Computed values

Formula; Symmetry; Method; Optical absorption edge at 1 μm⁻¹ (direct transitions only) [eV]; Theoretical onset–gap separation (E_onset − E_gap) [eV]; Optical absorption edge at 10 μm⁻¹ (direct transitions only) [eV]; α_direct at λ = 589 nm [per μm]; Ideal PCE at 0.5 μm absorber thickness (direct transitions only) [%]
monoclinic Ca₂Mg₅Si₈O₂₂(OH)₂; No. 12; r²SCAN shifted to the HSE06 gap; 7.18; 0.31; 8.50; 0.00; 0.0